Calculated properties

Ag2SnSTeSe (No. 9)
functional: AM05
energy of mixing ΔE_mix (reference states: Ag2SnSSe2 and Ag2SnSTe2, both in space group Cmc21): 1.598 meV atom⁻¹